DFT results

DFT-r2SCAN gives Zn-on-Hf substitutional defect near the amorphous HfO<sub>2</sub>/amorphous InGa<sub>3</sub>Zn<sub>2</sub>O<sub>8</sub> heterointerface (1.7 Å into the amorphous HfO2 from interface 1, at a site bonded to 6 O) (remark: one site in one model; involves a charge at which the stack's own anions bond to each other; not converged with the cell's size; the same calculation in HSE06 missed its lab check) a 0/-2 trap level above the valence band edge of amorphous InGa<sub>3</sub>Zn<sub>2</sub>O<sub>8</sub> of 1.22 eV.

DFT-HSE06 predicts that N on O's site near the interface of amorphous Al2O3 on amorphous InGa3Zn2O8 (1.1 Å into the amorphous InGa3Zn2O8 from interface 1, at a site bonded to 2 Ga + 1 In) (remark: one site in one model; a metastable level; the glass itself may hold the carrier; includes a wider rearrangement of the stack; not converged with the cell's size; this method missed its lab check) has a +2/+1 trap level above the valence band edge of amorphous InGa<sub>3</sub>Zn<sub>2</sub>O<sub>8</sub> of 2.43 eV, a conduction band minimum of amorphous InGa<sub>3</sub>Zn<sub>2</sub>O<sub>8</sub> minus the (+2/+1) charge transition level of 0.43 eV, a +2/+1 trap level above the valence band edge of amorphous Al<sub>2</sub>O<sub>3</sub> of 2.17 eV, a conduction band minimum of amorphous Al<sub>2</sub>O<sub>3</sub> minus the (+2/+1) charge transition level of 3.27 eV, a +1/0 trap level above the valence band edge of amorphous InGa<sub>3</sub>Zn<sub>2</sub>O<sub>8</sub> of 2.42 eV and a conduction band minimum of amorphous InGa<sub>3</sub>Zn<sub>2</sub>O<sub>8</sub> minus the (+1/0) charge transition level of 0.44 eV.